DFT results

r2SCAN+rVV10 gives a single Bi adatom at a close-packed step on vicinal Pt(100) (remark: this method missed its lab check on metal adatoms; the program warned about an electronic state) an atomic adsorption energy at the ascending step edge, relative to the free atom (negative if bound) of -5.288 eV.